hydroxylated α-cristobalite SiO₂(101) (4.9 OH/nm², single silanols), etch step (*O)3Si(CF3) + HCl(g) → (*O)3SiCl + CHF3(g) (HCl replacing CF3), in-plane cell area of 1.63 nm² | transition-state theory on HSE06-D3(BJ)//r2SCAN+rVV10 (remark: r2SCAN+rVV10 missed its lab check on barriers) | log₁₀[k(25 °C)/s⁻¹] for reaction from the adsorbed complex -34.1 | log₁₀[k(250 °C)/s⁻¹] for reaction from the adsorbed complex -14.1 | log₁₀[k(600 °C)/s⁻¹] for reaction from the adsorbed complex -3.5